Calculated properties

Calculations on a two-dimensional (2D) nanosheet of IrO2 (iridium oxide) (double layer, interlayer rotation 180°, O over a subsurface O site) with rev-vdW-DF2 yield an electronic density of states near the Fermi level (within about 0.2 eV) of 0.875 states/eV per atom and an interlayer binding energy of the bilayer of 0.331 J m-2. With PBEsol+SOC, we obtain for NbPbSi2C2Sn2 in Pm (1 + 1 superlattice) (remark: doubtful: it includes the strain energy of another functional's geometry) a formation energy from the elements of 0.25 eV atom⁻¹. With PBE, we obtain for wurtzite aluminum arsenide a formation energy from the elements of -0.48 eV atom⁻¹. In experiments on AlAs (zincblende, F-43m), the formation enthalpy is -116.3 kJ/mol, or -0.6027 eV/atom (300 K). Calculations on a two-dimensional (2D) nanosheet of GeC (germanium carbide) (2L, parallel orientation, C eclipsing C) with rev-vdW-DF2 yield a conduction band minimum below the vacuum level of 3.55 eV.